{"formula": "orthorhombic ordered Mg0.75Cd0.25O", "sg": "#47", "xc": "r2SCAN", "r²SCAN bandgap excluding SOC [eV]": 2.57}
{"formula": "orthorhombic C3H6ClN3O4", "sg": "#36", "xc": "r2SCAN", "r²SCAN bandgap excluding SOC [eV]": 2.60}
{"formula": "rhombohedral Cu3Na2CsP2", "sg": "#166", "xc": "r2SCAN", "r²SCAN bandgap excluding SOC [eV]": 0.53}
{"formula": "monoclinic CsKOHI", "sg": "#11", "xc": "r2SCAN", "r²SCAN bandgap excluding SOC [eV]": 4.08}
{"formula": "rhombohedral InHgPSe", "sg": "#160", "xc": "r2SCAN", "r²SCAN bandgap excluding SOC [eV]": 0.27}
{"formula": "KTl2In3Cl6", "sg": "C2/m", "xc": "r2SCAN", "r²SCAN bandgap excluding SOC [eV]": 2.39}
{"formula": "orthorhombic K2[B(OH)3](C2O4)", "sg": "#62", "xc": "r2SCAN", "r²SCAN bandgap excluding SOC [eV]": 3.98}
{"formula": "triclinic Bi2RbBr7", "sg": "#2", "xc": "r2SCAN", "r²SCAN bandgap excluding SOC [eV]": 3.21}